{"compound": "WTaS3Se", "space_group": "P3m1, no. 156", "system": "Nb_Ta, 25% Nb", "method": "DFT (PBE)", "density of states within about 0.4 eV of the Fermi level [states/eV per atom]": 0.350}
{"compound": "GeSiCSn", "space_group": "R3m, no. 160", "system": "v_Si^×, 28-atom cell", "method": "AM05", "density of states within about 0.4 eV of the Fermi level [states/eV per atom]": 0.192}
{"compound": "full-Heusler FeCo2Si", "system": "Fe_Co^×, 32-atom cell", "method": "DFT (PBEsol)", "remark": "doubtful", "density of states within about 0.4 eV of the Fermi level [states/eV per atom]": 0.728, "spin polarisation near the Fermi level [%]": -42.36}
{"compound": "B2 TlCa", "system": "H_i^×, 32-atom cell", "method": "DFT (PBE)", "density of states within about 0.4 eV of the Fermi level [states/eV per atom]": 0.493}
{"compound": "NiAl5", "space_group": "C2/m", "system": "Ge substituting for Al (site 1 of 3), under +4.5% of biaxial strain in the (001) plane ({111} on the underlying cubic axes), 20% Ge", "method": "WC", "density of states within about 0.4 eV of the Fermi level [states/eV per atom]": 0.429}
{"compound": "alpha-ThSi2-type lanthanum disilicide", "system": "In_Si, 1 in 20", "method": "DFT-LDA", "density of states within about 0.4 eV of the Fermi level [states/eV per atom]": 0.482}
{"compound": "Ru6NbTi5", "space_group": "I4/mmm, no. 139", "system": "Hf_Ti (site 3 of 3), 20% Hf", "method": "DFT (PBEsol)", "density of states within about 0.4 eV of the Fermi level [states/eV per atom]": 0.534}
{"compound": "SnNbTi2S8", "space_group": "P-1, no. 2", "method": "rev-vdW-DF2", "remark": "doubtful", "density of states within about 0.4 eV of the Fermi level [states/eV per atom]": 0.326}
{"compound": "Al12NbTa2Ti", "space_group": "Pmmm, no. 47", "method": "r2SCAN meta-GGA", "density of states within about 0.4 eV of the Fermi level [states/eV per atom]": 0.235}
{"compound": "CuSn2CaO4", "space_group": "P4mm, no. 99", "method": "PBE+D3(BJ)", "remark": "doubtful", "density of states within about 0.4 eV of the Fermi level [states/eV per atom]": 0.245}
{"compound": "diamond-cubic Ge", "space_group": "Fd-3m", "method": "rev-vdW-DF2", "density of states within about 0.4 eV of the Fermi level [states/eV per atom]": 0.055}
{"compound": "CdSnSeTe", "space_group": "R3m, no. 160", "system": "v_Sn^×, 28-atom cell", "method": "SCAN", "density of states within about 0.4 eV of the Fermi level [states/eV per atom]": 0.255}